Computed values

We ran DD-r2SCAN on a Pd(C) center in cubic diamond (carbon) (total spin moment of 0 μB in the +2 charge state and 1 μB in the +1 charge state) and found that its transition level ε(+2/+1) measured from the VBM is 1.06 eV and its transition level ε(+2/+1) measured down from the CBM is 4.52 eV. When the 11 O atoms (those within 4 Å of the defect) at interstitial H (charge -1; as H on metal; nearest metals In at 1.7 Å, In at 2.3 Å, Ga at 3.0 Å, In at 3.1 Å and Ga at 3.1 Å) in In-Ga-O in the amorphous phase (In:Ga at. ratio 1:2) is calculated with r2SCAN (remark: not checked against measurements; a learned potential made the glass; usually not the lowest form at this charge; without the cell's charged background, about 0.2 eV higher per unit of positive charge), the average initial-state O 1s core-level binding energy shift relative to the same atoms in the defect-free structure is -0.07 eV. When Si-H oxidation in Si(SiH3)F2-H by ethaneperoxoic acid with HF in water (Si cluster model) (+3 explicit H2O, [preassociated etchant] = 1 M, stepwise oxidation) is calculated with PBE0-D3(BJ)/SMD//B3LYP-D4 (remark: this method missed its lab check; the change with temperature is unreliable), the log₁₀(k_TST/s⁻¹) per bond (80 °C, [preassociated etchant] = 1 M) is 2.7. When the Se recoil in tungsten(IV) selenide (WSe2) (2H, PKA with 3 W neighbours, 150 atoms, T = 0 K, r2SCAN+rVV10 lattice, ≈3° from the reverse of one bond vector, 98° from the closest bond vector, θc = 133°, passing 2.3 Å from the Se atom 3.0 Å ahead) is calculated with r2SCAN molecular dynamics, the peak displacement of the struck atom (6.91 eV recoil) is 1.86 Å, the peak displacement of the struck atom (8.29 eV recoil) is 2.38 Å, the peak displacement of the struck atom (9.95 eV recoil) is 2.82 Å, the peak displacement of the struck atom (10.9 eV recoil) is 6.73 Å and the peak displacement of the struck atom (11.9 eV recoil) is 5.97 Å. When a surface O atom (bonded to H and Zr, and to Hf of the adsorbate; 0.9 Å above the adsorbate-free surface's top heavy atom) beside intact adsorbed HfI4 on surface-hydroxylated m-ZrO2(-111) (4.5 OH_br/nm²) (surface coverage 0.75 nm⁻²) is calculated with PBEsol ΔSCF on r2SCAN+rVV10 geometries (remark: its lab check passed, but had no case like this; a bond of the surface opens), the BE(O 1s) relative to E_vac of the surface prior to adsorption (single-line experimental calibration) is 536.42 eV and the O 1s BE shift from the substrate signal is 1.59 eV. We ran LAK on r2SCAN geometries on a Ga atom (bonded to 5 O; 2.68 Å from the defect) at interstitial H (charge -1; as a hydroxyl; nearest metals Ga at 2.5 Å, Zn at 2.5 Å, Zn at 2.6 Å, Ga at 2.7 Å and In at 2.9 Å) in amorphous In-Ga-Zn oxide (In:Ga:Zn = 1:3:2) (remark: such values missed their lab check; a learned potential made the glass; metals trap two of the electrons, and in HSE06 such forms are almost never as stable as charge +1; includes a lasting rearrangement of the glass) and found that its ⁷¹Ga quadrupole coupling C_Q (eQV_zz/h) is 15.9 MHz. We ran RPBE on rescaled r2SCAN geometries on a substrate-free layer, 1.31 nm thick, parallel to the (0001) plane of tantalum disilicide (TaSi2) (No. 180) (6 atomic layers thick, [10-10] transport direction, T = 300 K) (remark: not checked against measurements) and found that its ballistic electrical conductance per unit transverse length is 9.64 G₀/nm, its ballistic conductance per unit cross-sectional area is 0.564 ×10¹⁵ S/m², its area-normalized ballistic conductance relative to bulk is 1.60 and its σ/σ_bulk in the constant relaxation time approximation with τ = τ_bulk is 1.18. We ran harmonic transition-state theory on rev-vdW-DF2 on the reaction Cu(Me-amd)* → Cu(CH3NC(CH3)NCH2)* + H* on Al-terminated θ-CuAl2(001) precovered with 2.7 CH3CH(CH2)CH3 per nm² (1.46 nm² cell, Me-amd: N,N'-dimethylacetamidinate) (remark: this method missed its lab check on clean surfaces' barriers; the surface itself rearranges; the layer rearranges into a higher form than its reference, and a lower one may exist; the search may have missed a lower arrangement of the layer; may be too fast, as any rise to the separated fragments isn't counted) and found that its log10 of the forward rate coefficient in s⁻¹ at 200 °C is 4.6, its log10 of the forward rate coefficient in s⁻¹ at 300 °C is 5.9, its log10 of the forward rate coefficient in s⁻¹ at 400 °C is 6.8 and its log₁₀ of the reaction probability per gas-surface collision at 300 °C, without blocking by the layer is 0.0. We ran r2SCAN on nickel disilicide (NiSi2) (No. 225) (CaF2 prototype, tensile axis ∥ [110], all other σij = 0) and found that its ΔV/V0 at 1% tensile strain is 0.3 %, its ΔV/V0 at 2.5% tensile strain is 0.8 %, its ΔV/V0 at 5% tensile strain is 1.5 %, its ΔV/V0 at 7.5% tensile strain is 2.3 %, its ΔV/V0 at 10% tensile strain is 3.6 % and its ΔV/V0 at 12.5% tensile strain is 5.0 %. When an O atom (bonded to 2 Si at 1.63 to 1.64 Å with an angle of 134°; 4.0 Å from the defect's centre; 2.6 Å into the amorphous SiO2 from the interface) at an O vacancy (charge 0; 5.6 Å into the amorphous SiO2 from the interface) in a stack of SiO2 on strained Si0.5Ge0.5(001) lattice-matched in plane to Si is calculated with PBEsol ΔSCF on HSE06 geometries (remark: atoms' shifts narrowly missed their lab check; one small model of the interface; the alloy is an ordered stand-in), the defect-induced shift in the O 1s binding energy of the same atom is 0.04 eV, the O 1s initial-state shift referenced to the same atom without the defect is 0.08 eV and the contribution of final-state screening to the oxygen 1s XPS shift compared with the same atom without the defect is -0.04 eV. We ran RPBE on r2SCAN+rVV10 geometries on a polar orthorhombic Hf0.5Zr0.5O2(111) thin film (space group Pca2_1) with iridium (111) top and bottom electrodes shorted together (6 cation planes thick, ordered alloy, fcc Ir strained to fit the film, abrupt single-domain model, polarization counted from cubic fluorite, with 1/2 O removed for each outermost cation at its top interface, polarized away from the top interface) (remark: not checked against measurements) and found that its internal electric field along the film normal (positive along the polarization) is 1.8 MV/cm. We ran r2SCAN on iron diffusion via vacancies in Ta2AlC (No. 194) (substituting for Al, as a complex with a vacant Al site) (remark: not checked against measurements) and found that its solute–vacancy binding energy (positive = attractive) is -0.13 eV. When the Ge(Al)-S(N) complex in aluminium nitride (AlN) (charge +1, spin 1/2, about Cs symmetry, nucleus: Al with 4 N at 1.87 to 1.90 Å, 3.21 Å from the atom with the most spin, mean of 2 alike) is calculated with PBEsol on HSE06 geometries (remark: this charge is never the stable one; the isotropic part lacks core polarization), the isotropic component of the aluminum-27 hyperfine interaction is 16.9 MHz and the b(²⁷Al) = (A∥ − A_iso)/2 is 1.36 MHz. We ran DD-PBE0 on a single Cl-for-O substitution in an amorphous InGaZnO4 model obtained by cooling at 3 K ps⁻¹ (remark: a learned potential made the glass; not checked against measurements; a lower hop is often missed; one hop doesn't show how mobile it is; the sites that gave a value needn't be typical) and found that its σ_site of the lowest single-jump barrier for Cl migration, charge +1 is 0.83 eV. We ran PBEsol on antipolar orthorhombic (Pbca) ZrO2 with Ga on 12.5% of the cation sites and compensating vacancies on 3.12% of the O sites (clamped to the polar phase's (001) plane at -2% biaxial strain, in its own lowest orientation, one quasi-random Zr28Ga4O62 cell) (remark: not checked against measurements) and found that its minimum pseudocubic lattice parameter is 4.936 Å, its intermediate pseudocubic lattice parameter is 5.144 Å and its longest pseudocubic lattice constant is 5.203 Å. We ran PBEsol ΔSCF on HSE06 geometries on an O atom (bonded to 2 Hf at 1.92 to 1.93 Å with an angle of 135°; 1.2 Å from the defect's centre; 2.5 Å into the amorphous HfSiO4 from the interface) at an O vacancy (charge 0; 2.8 Å into the amorphous HfSiO4 from the interface) in a stack of HfSiO4 on Si(001) (remark: atoms' shifts narrowly missed their lab check; one small model of the interface; includes a wider rearrangement of the stack; atoms move off their sites) and found that its defect-induced shift in the O 1s binding energy of the same atom is -0.74 eV, its O 1s initial-state shift referenced to the same atom without the defect is -0.52 eV and its contribution of final-state screening to the oxygen 1s XPS shift compared with the same atom without the defect is -0.22 eV. When a F(i) center in niobium diboride (NbB2) (No. 191) (lowest-energy site, F coordinated by 1 B) is calculated with r2SCAN (remark: the real crystal is probably full of vacancies, unlike this ideal one; rough, from a coarse k-mesh), the trace of the relaxation volume tensor is 12.8 Å3. We ran PBEsol ΔSCF on r2SCAN+rVV10 geometries on a Cl atom (in Cl3Ti; bonded to Ti, and to W of the surface) of the adsorbed product of the step TiCl4 → TiCl3* + Cl* on W(110) surface with a 1/2 ML (2×1) oxygen overlayer in threefold sites (surface coverage 0.88 nm⁻²) (remark: not checked against measurements; the product may have lower forms) and found that its Cl 2p3/2 BE shift (after adding the work function of the surface without adsorbates, reference: Cl attached to Ti in TiCl4 vapor) is -1.90 eV. When gaseous As(NEt2)2(OH) (name: bis(diethylamino)(hydroxy)arsine) is calculated with binary-encounter-Bethe (BEB) theory on G0W0 levels//ωB97X-D3(BJ) (remark: not checked against measurements), the σ_ion (total, electron impact, 50 eV) is 32.7 Å², the σ_ion (total, electron impact, 70 eV) is 34.6 Å², the σ_ion (total, electron impact, 100 eV) is 33.6 Å², the σ_ion (total, electron impact, 200 eV) is 26.6 Å², the σ_ion (total, electron impact, 500 eV) is 15.5 Å² and the σ_ion (total, electron impact, 1000 eV) is 9.40 Å². When a Be(i) center in ditantalum carbide (Ta2C) (No. 164) is calculated with r2SCAN (remark: not checked against measurements), the Be defect formation energy (reference: elemental bulk Be) is 1.93 eV. We ran transition-state theory on r2SCAN+rVV10 on the reaction Si-O + NH3 → Si-NH2 + H-O of one molecule with one Si-O bond in amorphous phase of Y2Si2O7 (breaking one 1.65 Å bond picked to give a low-energy product, where the target Si has 4 bonds to O and the outgoing O has 1 to Si and 2 to Y, the breaking one meeting the others at 92° and 122°) (remark: not checked against measurements; a learned potential made the glass; other bonds change too; may be several orders of magnitude too high; the search is unsure in glasses with a metal; rough, as the saddle's unstable mode wasn't resolved; no tunnelling or back reaction) and found that its log10 of the reaction rate per bond in s⁻¹ at 25 °C, in equilibrium with the gas at 1 bar is -32.3. We ran r2SCAN+rVV10 on r2SCAN geometries on interstitial Rh in amorphous GeO2 (cell average, taking the minimum-energy configuration from each cell) (remark: not checked against measurements; a learned potential made the glass) and found that its transition level ε(+3/+2) measured from the VBM is 0.29 eV, its transition level ε(+2/+1) measured from the VBM is 1.43 eV, its transition level ε(+1/0) measured from the VBM is 2.48 eV and its transition level ε(0/-1) measured from the VBM is 3.39 eV. When the band of the antisymmetric N-C stretch of CH bonded to two C and N (mixed with the rock of CH3 bonded to C; one mode per cell) at the reacting site after the step SiH3(NiPr2) → SiH3* + NiPr2* on adsorbate-free Ru(0001) (1.0 nm² supercell) is calculated with rev-vdW-DF2 (remark: such values missed their lab check in r2SCAN+rVV10; the product may have lower forms), the harmonic vibrational wavenumber ν̃ is 940 cm⁻¹. We ran transition-state theory on r2SCAN+rVV10 on one Au adatom on the Cu(110) surface biaxially compressed by 3% (remark: not checked against measurements) and found that its per-path rate constant for hopping in the direction with the second-lowest barrier at 25 °C is 8.5e-05 s⁻¹, its per-path rate constant for hopping in the direction with the second-lowest barrier at 100 °C is 0.17 s⁻¹, its per-path rate constant for hopping in the direction with the second-lowest barrier at 250 °C is 990 s⁻¹ and its per-path rate constant for hopping in the direction with the second-lowest barrier at 400 °C is 120000 s⁻¹. We ran PBEsol (partly with r2SCAN force constants) + T-matrix and Boltzmann transport on interstitial P in beta-Ga2O3 (C2/m) (charge +5, no free-carrier scattering, 1e20 defects/cm³, averaged over directions) (remark: the same calculation in r2SCAN missed its lab check on dopants that give free carriers; the defect's scattering is probably a little low; rough, as a distortion around the defect is nearly unstable) and found that its κph at T = 200 K is 10.1 W/m-K, its κph at T = 400 K is 6.65 W/m-K and its κph at T = 600 K is 5.10 W/m-K. When a Pb(In) center in bixbyite indium sesquioxide (No. 206) (In site with C2 symmetry, charge state +1) is calculated with r2SCAN, the on-site IFC of Pb (softest axis) is 17.4 eV/Å², the on-site IFC of Pb (intermediate axis) is 21.7 eV/Å² and the largest eigenvalue of the on-site force-constant matrix of Pb is 25.1 eV/Å². We ran r2SCAN+rVV10//rev-vdW-DF2 on NH2 on Rh(211) precovered with C5HF6O2 (hfac) at 1.7 per nm² (1.78 nm² cell, hfac: hexafluoroacetylacetonate) (remark: the same calculation in rev-vdW-DF2 missed its lab check on clean surfaces; the layer has a lower arrangement that the search missed; the search may have missed a lower arrangement of the layer; the slab's lower magnetic state isn't used; the clean surface's cell may differ in width) and found that its change in adsorbate binding energy from the clean surface (positive = weakened, negative = strengthened) is -0.06 eV. We ran r2SCAN+rVV10 on rev-vdW-DF2 geometries on an ordered monolayer of the phosphonic acid C11H25O3P (R-PO(OH)2 → RPO3H* + H*, R = undecyl, H* on a surface anion) on clean wz-ZnO(10-10) surface (remark: this kind of calculation missed its lab check; at one density or more, a proton has passed between the heads, so the equation gives their average form; at one density or more, protons moved, so the layer isn't quite the equation's product) and found that its SAM packing density with the lowest energy per adsorbate (2.39 vs 2.98 vs 3.98) is 2.39 molecules/nm². We ran PBEsol + defect scattering theory on Al on Si's site near Si on Co's site in cobalt disilicide (CoSi2) (No. 225) (remark: not checked against measurements) and found that its Δρ0/c in the dilute limit is 7.04 μΩ cm per at.%. We ran DD-PBE0 on HSE06 geometries on the Al(Sn)-F(O) complex in rutile stannic oxide (No. 136) (charge +1, spin 1/2, about Cs symmetry, nucleus: Sn with 6 O at 2.05 to 2.11 Å, 4.62 Å from the atom with the most spin, mean of 2 alike) (remark: the isotropic part lacks core polarization) and found that its ¹¹⁹Sn isotropic hyperfine parameter is 28.7 MHz and its anisotropic part (A∥ − a)/2 of the ¹¹⁹Sn hyperfine interaction is -1.82 MHz. When an O atom (bonded to 1 In and 2 Ga; 2.82 Å from the defect) at interstitial H (charge -1; as H on metal; nearest metals Ga at 1.6 Å, In at 1.9 Å, Ga at 2.9 Å, In at 3.3 Å and Ga at 3.4 Å) in In-Ga-Zn oxide (amorphous, 2:3:1 metal atomic ratio) is calculated with r2SCAN (remark: not checked against measurements; a learned potential made the glass; usually not the lowest form at this charge; includes a lasting rearrangement of the glass; without the cell's charged background, about 0.2 eV higher per unit of positive charge; with the core hole its sign may differ), the ΔEB(O 1s, initial state) with respect to the pristine-film O average is -0.55 eV and the initial-state chemical shift of the O 1s XPS binding energy from the same atom's defect-free value is 0.06 eV. When an O atom (bonded to 3 Ga; 2.55 Å from the defect) at an O vacancy holding two H (charge 0; as two H on metals; the missing O was bonded to 3 Ga and 1 Zn; nearest metals Ga at 1.7 Å, Ga at 2.0 Å, Ga at 2.4 Å, Zn at 2.7 Å and Ga at 3.5 Å) in In-Ga-Zn oxide (amorphous, 1:4:1 metal atomic ratio) is calculated with LAK on r2SCAN geometries (remark: such values missed their lab check; a learned potential made the glass), the oxygen-17 quadrupolar coupling C_Q is 5.41 MHz.